Computed values

monoclinic Al2Te5 (space group C2/c) was studied in r2SCAN+rVV10, where its volume equals 34.1 A^3/atom.
orthorhombic BeSb2Sr2 (space group Ibam) was studied in r2SCAN+rVV10, where its total magnetic moment per atom equals 0.00 Bohr magnetons per atom.
Within r2SCAN+rVV10, cubic GaLiRuSn (space group F-43m) is found to have a formation energy per atom of -0.24 eV per atom.
a (110)-oriented orthorhombic GeN2Zn surface (space group Pna21) was studied in r2SCAN meta-GGA, where its valence band maximum below the vacuum level equals 5.08 eV.
Y2Be2O5 (space group C2/c) was studied in r2SCAN meta-GGA, where its formation energy per atom equals -3.40 eV per atom.
a (001)-oriented triclinic AsO11SeUV surface (space group P-1) was studied in r2SCAN+D4, where its surface energy per unit area equals 0.17 J/m².
Within HSE06 hybrid DFT, monoclinic BeCuGaSe3 (space group Cm) is found to have a calculated direct gap Eg^dir of 1.79 eV, a calculated band gap including spin-orbit coupling of 1.77 eV, a ρ of 5.16 g cm⁻³ and an energy relative to the most stable decomposition products of 28 meV atom⁻¹.
monoclinic Cu5S7Sn2 (space group C2) was studied in r2SCAN meta-GGA, where its formation energy per atom equals -0.44 eV per atom.